First-principles data

compound, case, functional, remark, calculated band gap (counting any defect levels) [eV]
polar orthorhombic (Pca21) HfO2 with Al on 6.25% of the cation sites and Nb on 6.25% of the cation sites, "coherent with the (001) plane of the polar phase at -2% biaxial strain, in its own most stable orientation, one SQS supercell (Hf28Al2Nb2O64)", GGA-PBEsol, not checked against measurements, 3.2